compound & case & theory & remark & ΔE_diss(0 K) [eV] \\
\hline
the gas-phase dissociation Hf(OMe)4(NMe3) → Hf(OMe)3(NMe3) + OCH3 & - & ωB97M-V//ωB97X-D3(BJ) & not checked against measurements & 5.19 \\
gas-phase dissociation SePhCl → SeCl + Ph & - & CCSD(T)//ωB97X-D3(BJ) & not checked against measurements & 3.14 \\
gas-phase dissociation Si(CH2SiMe3)F3 → Si(CH2SiMe3)F2 + F & - & CCSD(T)//ωB97X-D3(BJ) & not checked against measurements & 7.10 \\
gas-phase dissociation YPhCl2 → YPhCl + Cl & - & r²SCAN-D4//ωB97X-D3(BJ) & not checked against measurements & 5.35 \\
the gas-phase dissociation Ti(CH2Ph)Cl3 → TiCl3 + CH2Ph & - & ωB97M-V//ωB97X-D3(BJ) & not checked against measurements & 1.70 \\
the gas-phase dissociation BMe3(OMe2) → BMe2(OMe2) + CH3 & - & r²SCAN-D4//ωB97X-D3(BJ) & not checked against measurements & 3.83 \\
reaction W(CO)3(NH3)(g) → W(CO)3(g) + NH3(g) & - & CCSD(T)//ωB97X-D3(BJ) & not checked against measurements & 1.61 \\
the gas-phase dissociation GaCl2(hfac) → GaCl(hfac) + Cl & hfac: hexafluoroacetylacetonato & ωB97M-V//ωB97X-D3(BJ) & not checked against measurements & 4.38 \\
gas-phase dissociation SbCl3(OMe2) → SbCl3 + Me2O & - & B2GP-PLYP-D3(BJ)//ωB97X-D3(BJ) & not checked against measurements & 0.41 \\
isolated WCl5(thf) complex splitting into WCl5 and THF & thf: tetrahydrofuran & r²SCAN-D4//ωB97X-D3(BJ) & not checked against measurements & 1.05 \\
the gas-phase dissociation W(O)Et4 → WEt4 + O & - & ωB97M-V//ωB97X-D3(BJ) & not checked against measurements & 6.33 \\
gas-phase dissociation BMe2Ph → BMePh + CH3 & - & CCSD(T)//ωB97X-D3(BJ) & not checked against measurements & 4.41 \\
gas-phase dissociation NbCl4(OtBu) → NbCl3(OtBu) + Cl & - & B2GP-PLYP-D3(BJ)//ωB97X-D3(BJ) & not checked against measurements & 3.33 \\
the gas-phase dissociation AlMe(acac) → Al(acac) + CH3 & acac: acetylacetonato & CCSD(T)//ωB97X-D3(BJ) & not checked against measurements & 1.89 \\
gas-phase dissociation BMe2(Me-amd) → BMe2 + Me-amd & Me-amd: N,N'-dimethylacetamidinato & PBE0-D3(BJ)//ωB97X-D3(BJ) & not checked against measurements & 5.02 \\
gas-phase dissociation ScH(NEtMe)2 → ScH(NEtMe) + NEtMe & - & PBE0-D3(BJ)//ωB97X-D3(BJ) & not checked against measurements & 3.67 \\
reaction Cr(C2H4)(CO)5(g) → Cr(C2H4)(CO)4(g) + CO(g) & - & r²SCAN-D4//ωB97X-D3(BJ) & not checked against measurements & 1.59 \\
gas-phase dissociation SnEt2Cl → SnEt2 + Cl & - & CCSD(T)//ωB97X-D3(BJ) & not checked against measurements & 3.02 \\
isolated ScCl3(thf) complex splitting into ScCl3 and THF & thf: tetrahydrofuran & r²SCAN-D4//ωB97X-D3(BJ) & not checked against measurements & 1.65 \\
gas-phase dissociation CoCp(CO)(NMe3) → CoCp(NMe3) + CO & - & r²SCAN-D4//ωB97X-D3(BJ) & not checked against measurements; a ground state's spin is unsure & 1.66 \\
reaction Mn(NH2)(CO)3(g) → Mn(NH2)(CO)2(g) + CO(g) & - & PBE0-D3(BJ)//ωB97X-D3(BJ) & not checked against measurements; a ground state's spin is unsure & 1.03 \\
gas-phase dissociation AlMe3(NMe3) → AlMe2(NMe3) + CH3 & - & CCSD(T)//ωB97X-D3(BJ) & not checked against measurements & 3.68 \\
gas-phase dissociation Ti(NH2)3(NMe2) → Ti(NH2)3 + NMe2 & - & CCSD(T)//ωB97X-D3(BJ) & not checked against measurements & 3.47 \\
gas-phase dissociation CoCp(C2Me2) → CoCp + MeC≡CMe & C2Me2: 2-butyne & PBE0-D3(BJ)//ωB97X-D3(BJ) & not checked against measurements; a ground state's spin is unsure & 2.09 \\
gas-phase dissociation TeCl(NEt2) → TeCl + NEt2 & - & B2GP-PLYP-D3(BJ)//ωB97X-D3(BJ) & not checked against measurements & 2.01 \\
gas-phase dissociation GaMe2(hmds) → GaMe(hmds) + CH3 & hmds: bis(trimethylsilyl)amido & PBE0-D3(BJ)//ωB97X-D3(BJ) & not checked against measurements & 3.13 \\
gas-phase dissociation Hf(SiCl3)(NMe2)3 → Hf(NMe2)3 + SiCl3 & - & ωB97M-V//ωB97X-D3(BJ) & not checked against measurements & 3.66 \\
the gas-phase dissociation Ni(OH)(dmamp) → Ni(dmamp) + OH & dmamp: 1-dimethylamino-2-methyl-2-propoxo & r²SCAN-D4//ωB97X-D3(BJ) & not checked against measurements & 4.34 \\
gas-phase dissociation FeCpEt(CO)2 → FeEt(CO)2 + Cp & - & B2GP-PLYP-D3(BJ)//ωB97X-D3(BJ) & not checked against measurements; spin-contaminated & 3.60 \\
gas-phase dissociation ScEt2(OH) → ScEt2 + OH & - & B2GP-PLYP-D3(BJ)//ωB97X-D3(BJ) & not checked against measurements & 5.73 \\
gas-phase dissociation BMe2(StBu) → BMe(StBu) + CH3 & - & CCSD(T)//ωB97X-D3(BJ) & not checked against measurements & 4.16 \\
the gas-phase dissociation SnF(hmds) → SnF + hmds & hmds: bis(trimethylsilyl)amido & PBE0-D3(BJ)//ωB97X-D3(BJ) & not checked against measurements & 3.48 \\